Calculated properties

Within r²SCAN+D3(BJ), Ga3S4 [#12] is found to have a volume of 18.3 Å³ per atom.
Within r²SCAN+D3(BJ), a sheet of HfS2 [#166] (1 layer) is found to have a cleavage energy of 0.30 J/m².
Within HSE12, LaAlTaNbO8 [#3] (remark: doubtful) is found to have a mean electron effective mass of 5.28 electron masses.
Within r2SCAN, Ir substituting for Fe (next to 8 Fe) in Fe3Al [Fm-3m] (1 in 24) is found to have a substitution energy of -0.17 eV.
The (11-20) surface of Hf6CN2 [P-31m] (11.1 Å film) was studied in PBEsol, where its density of states within about 0.2 eV of the Fermi level equals 0.929 states/eV per atom.
Within r2SCAN, the (101) surface of La2Sb [#129] (4.1 Å film) is found to have a density of states within about 0.2 eV of the Fermi level of 1.067 states/eV per atom.
A sheet of Hf3V2S10 [#12] (2 layers) was studied in r²SCAN+D3(BJ), where its cleavage energy equals 0.38 J/m².
Within r2SCAN, lead on the indium site in BaCa2Mg2In2 [#166] (1 in 8) is found to have a substitution energy of -0.55 eV.
ScFe2SnO6 [#146] was studied in r2SCAN (remark: doubtful), where its density of states within about 0.4 eV of the Fermi level equals 0.433 states/eV per atom.
The (10-11) surface of RuIr4 [#166] (9.3 Å film) was studied in r2SCAN, where its density of states within about 0.2 eV of the Fermi level equals 1.102 states/eV per atom.
A sheet of CoTeI [#11] (2 layers) was studied in SCAN, where its theoretical band gap equals 0.91 eV.
VCr [#227] was studied in r²SCAN+rVV10, where its density of states within about 0.2 eV of the Fermi level equals 0.941 states/eV per atom and its mean Fermi velocity equals 4.500 10⁵ m/s.
Within PBEsol, Se substituting for As (next to 4 In) in In3AlP2As2 [P3m1] (1 in 8) (remark: doubtful) is found to have a substitution energy of 0.01 eV.
The (100) surface of CrAu8Ag2 [#2] (9.8 Å film) was studied in PBEsol (remark: not the ground state), where its surface energy equals 1.25 J/m².
Within HSE06, a sheet of Ag2WSe4 [#121] (2 layers) is found to have a mean electron effective mass of 0.59 electron masses.
A sheet of InGaSSe2 [#160] (1 layer) was studied in vdW-DF2, where its theoretical band gap equals 0.29 eV.
Gallium on the copper site in Cu2Al3 [#164] (1 in 12) was studied in r2SCAN, where its lattice constant a equals 4.107 Å, its lattice constant c equals 5.086 Å, its mean distance from the doped site to its 11 nearest neighbours equals 2.736 Å and its change in volume per atom equals 2.119 %.
Co2NiCu3 [P3m1] was studied in SevenNet-0 (machine-learned potential), where its elastic constant C44 equals 29.74 GPa, its Poisson's ratio (Hill average) equals 0.375, its longitudinal speed of sound in a polycrystal equals 4.953 km/s, its transverse speed of sound in a polycrystal equals 2.217 km/s and its elastic Debye temperature equals 331.4 K.
Within r2SCAN, Ti substituting for Zn in wurtzite ZnS [P63mc] (1 in 18) is found to have a net spin moment of the cell of 2 μB and a largest spin moment on one atom of 1.492 μB.
Within r2SCAN, molybdenum on the niobium site (6-fold site) in Dion–Jacobson layered perovskite CsSr2Nb3O10 (1 in 6) is found to have a lattice constant a of 3.933 Å, a lattice constant c of 15.39 Å, a mean distance from the doped site to its 6 nearest neighbours of 1.926 Å and a change in volume per atom of -0.676 %.
Within PBEsol, NdRu2P2 [I4/mmm] (remark: not the ground state) is found to have a lattice constant a of 4.009 Å, a lattice constant c of 9.998 Å, a density of 8.439 g/cm³, a mean distance to the nearest neighbour of 2.485 Å and a shortest distance between two atoms of 2.324 Å.
A neutral boron interstitial defect in Zr2Sn [#140] (24-atom cell, Zr-rich) was studied in r²SCAN+SOC, where its formation energy equals 1.01 eV.
LiCa2NSe [#123] was studied in HSE06, where its theoretical widest gap near the Fermi level equals 1.825 eV and its theoretical gap between filled and empty levels equals 1.825 eV.
Within B1WC, P substituting for C (site 1 of 2) in C [R-3m] (1 in 64) is found to have a net spin moment of the cell of 1 μB and a largest spin moment on one atom of 0.093 μB.